First-principles data

## gaseous WOI, name: iodooxotungsten
ωB97M-V//ωB97X-D3(BJ) results
change in the cation's energy on relaxing from the neutral's geometry: -0.44 eV

## dehydrated a-SiO2 surface carrying free OH groups (1.4 per nm²) alongside strained, exposed Si atoms, surface O atom (bonded to 2 Si, and to Al of the adsorbate; 0.6 Å below the adsorbate-free surface's top heavy atom) beside intact adsorbed AlMe2Cl, surface coverage 0.69 nm⁻²
HSE06 ΔSCF on r2SCAN+rVV10 geometries results
remark: its lab check passed, but had no case like this; one small patch, and a learned potential made the glass; the surface is metastable, as it has a lower form; at best metastable, as a reacted form is lower
core-level O 1s binding energy (from the vacuum level of the adsorbate-free surface, calibrated to one measured line): 537.87 eV
core-level O 1s binding-energy shift (relative to the substrate's own line): -0.29 eV

## gas-phase ligand exchange Si(CH3)3(N(CH3)2) + Si2H6 → SiH(CH3)3 + CH3N(CH3)SiH2SiH3
ωB97M-V//ωB97X-D3(BJ) results
remark: not checked against measurements
reaction enthalpy at 298 K: 16.9 kJ/mol
Gibbs energy of reaction at 100 °C and 1 bar: 11.7 kJ/mol
Gibbs energy of reaction at 200 °C and 1 bar: 10.5 kJ/mol
Gibbs energy of reaction at 300 °C and 1 bar: 9.3 kJ/mol
Gibbs energy of reaction at 400 °C and 1 bar: 8.2 kJ/mol

## fragmentation of a free MoI molecule into atomic molybdenum and the I⁻ anion upon electron capture
CCSD(T)//ωB97X-D3(BJ) results
remark: not checked against measurements
thermochemical threshold energy at 0 K: -0.41 eV

## amorphous In-Ga-Zn oxide (In:Ga:Zn = 5:1:3), O atom (bonded to 4 In; 3.72 Å from the defect) at an O vacancy (charge +2; the missing O was bonded to 1 Ga and 2 Zn; nearest metals Zn at 2.4 Å, Zn at 2.5 Å, Ga at 2.7 Å, In at 2.9 Å and Ga at 3.4 Å)
HSE06 on r2SCAN geometries results
remark: such values missed their lab check; a learned potential made the glass
quadrupole coupling C_Q of ¹⁷O: -1.79 MHz

## gas-phase ion-pair formation e⁻ + SiH3(vinyl) → SiH2(vinyl)⁺ + H⁻ + e⁻
PBE0-D3(BJ)//ωB97X-D3(BJ) results
remark: not checked against measurements
thermochemical threshold energy at 0 K: 10.27 eV

## 2H-MoS2 (space group P63/mmc) doped with 2.3×10²¹ cm⁻³ phosphorus occupying 6.25% of the sulfur sites, layered bulk, neutral dopants in a periodic supercell, undoped r2SCAN+rVV10 lattice parameters, without SOC
r2SCAN on r2SCAN+rVV10 geometries results
remark: not checked against measurements
shift on doping of the lowest level into which the valence band edge splits: -0.618 eV
spectral weight of the lowest level into which the valence band edge splits: 14 %
shift on doping of the second-lowest level into which the valence band edge splits: 0.302 eV
spectral weight of the second-lowest level into which the valence band edge splits: 82 %

## TiN(111) with θ(O) = 1 at the next N sites and θ(H) = 1/3 on top of the O, bis(cyclopentadienyl)dimethylhafnium adsorbed, surface cell area 0.93 nm²
transition-state theory on rev-vdW-DF2//r2SCAN+rVV10 results
remark: not checked against measurements
Arrhenius activation energy of molecular desorption (250 °C): 0.74 eV
log10 of the rate constant of molecular desorption in s⁻¹ (150 °C): 9.3
log10 of the rate constant of molecular desorption in s⁻¹ (250 °C): 11.0
log10 of the rate constant of molecular desorption in s⁻¹ (350 °C): 12.2
log10 of the rate constant of molecular desorption in s⁻¹ (450 °C): 12.9